First-principles data

Formula  Symmetry  Case  Theory  Remark  Result
NTa  P-6m2  WC-type phase, under pure shear stress on (0001) along [1-100]  r2SCAN  -  volume change (at 1.4% shear strain) 0.0 %; volume change (at 3.5% shear strain) 0.1 %; volume change (at 7% shear strain) 0.4 %; volume change (at 10.5% shear strain) 0.9 %; volume change (at 14% shear strain) 1.6 %; volume change (at 15.9% shear strain) 2.1 %
AlN  P6_3mc  B4 structure, tensile axis ∥ [2-1-10], uniaxial stress state  r2SCAN  -  volume change (at 1% tensile strain) 0.5 %; volume change (at 2.5% tensile strain) 1.2 %; volume change (at 5% tensile strain) 2.3 %; volume change (at 7.5% tensile strain) 3.2 %; volume change (at 10% tensile strain) 3.9 %; volume change (at 12.5% tensile strain) 4.3 %
MoSi2  I4/mmm  C11b crystal stretched along [100] under a constant background P = −2 GPa, stress and strain given as increments from the hydrostatic state, all other stress increments relaxed to zero  r2SCAN  past the first instability in r2SCAN  volume change (at 15% tensile strain) 9.9 %; volume change (at 16.6% tensile strain) 10.6 %; volume change (at 17.5% tensile strain) 10.7 %; volume change (at 18.1% tensile strain) 10.8 %; volume change (at 18.8% tensile strain) 10.4 %; volume change (at 20% tensile strain) 9.6 %
NTi  Fm-3m  under equibiaxial tensile strain in the (110) plane, relaxed along the normal  r2SCAN  run without spin, though a magnetic state lies lower at the highest stress; past the first instability in r2SCAN  volume change (at 10% biaxial strain) 15.6 %; volume change (at 12% biaxial strain) 19.2 %; volume change (at 14% biaxial strain) 22.7 %; volume change (at 16% biaxial strain) 26.3 %; volume change (at 18% biaxial strain) 30.0 %; volume change (at 20% biaxial strain) 33.6 %
HfO2  P21/c  baddeleyite structure, axes a < b < c, β = 100°, in compression along [001], other stresses relaxed  r2SCAN  -  volume change (at 12% compressive strain) -8.5 %; volume change (at 14% compressive strain) -10.0 %; volume change (at 16% compressive strain) -11.4 %; volume change (at 16.5% compressive strain) -11.7 %; volume change (at 17% compressive strain) -12.0 %; volume change (at 18% compressive strain) -12.5 %
Al  Fm-3m  relaxed [111] tensile loading at a fixed hydrostatic pressure of 8 GPa, with the pressurized crystal as the stress and strain reference  r2SCAN  past the first instability in r2SCAN  volume change (at 20% tensile strain) 12.8 %; volume change (at 22.5% tensile strain) 14.6 %; volume change (at 25% tensile strain) 16.5 %; volume change (at 27.5% tensile strain) 18.4 %; volume change (at 30% tensile strain) 20.4 %; volume change (at 32.5% tensile strain) 22.3 %
C  Fd-3m  relaxed [100] tensile loading at a fixed hydrostatic pressure of −2 GPa, stress and strain measured from equilibrium at that pressure  r2SCAN  -  volume change (at 1% tensile strain) 0.8 %; volume change (at 2.5% tensile strain) 2.1 %; volume change (at 5% tensile strain) 4.3 %; volume change (at 7.5% tensile strain) 6.7 %; volume change (at 10% tensile strain) 9.2 %; volume change (at 12.5% tensile strain) 11.7 %
Mo  Im-3m  in shear on (110) along [001], other stresses relaxed  r2SCAN  -  volume change (at 21% shear strain) 1.9 %; volume change (at 24.5% shear strain) 2.4 %; volume change (at 28% shear strain) 3.0 %; volume change (at 31.5% shear strain) 3.6 %; volume change (at 35% shear strain) 4.1 %; volume change (at 38.5% shear strain) 4.6 %
OZn  P6_3mc  B4 structure, tensile axis ∥ [2-1-10], uniaxial stress state  r2SCAN  -  volume change (at 15% tensile strain) -0.1 %; volume change (at 17.5% tensile strain) -1.4 %; volume change (at 18.8% tensile strain) -2.5 %; volume change (at 20% tensile strain) -4.1 %
RuAl  Pm-3m  in compression along [111], other stresses relaxed  r2SCAN  -  volume change (at 0.8% compressive strain) -0.4 %; volume change (at 2% compressive strain) -1.0 %; volume change (at 4% compressive strain) -2.1 %; volume change (at 6% compressive strain) -3.2 %; volume change (at 8% compressive strain) -4.3 %; volume change (at 10% compressive strain) -5.5 %
Cu  Fm-3m  relaxed [111] tensile loading at a fixed hydrostatic pressure of 8 GPa, with the pressurized crystal as the stress and strain reference  r2SCAN  -  volume change (at 1% tensile strain) 0.5 %; volume change (at 2.5% tensile strain) 1.2 %; volume change (at 5% tensile strain) 2.6 %; volume change (at 7.5% tensile strain) 4.2 %; volume change (at 10% tensile strain) 5.8 %
Ge  Fd-3m  under a constant hydrostatic pressure of 8 GPa, in tension along [111], other stresses relaxed, stress and strain counted from the hydrostatic state  r2SCAN  -  volume change (at 15% tensile strain) 9.7 %; volume change (at 17.5% tensile strain) 10.9 %; volume change (at 20% tensile strain) 12.1 %; volume change (at 22.5% tensile strain) 13.0 %; volume change (at 25% tensile strain) 13.6 %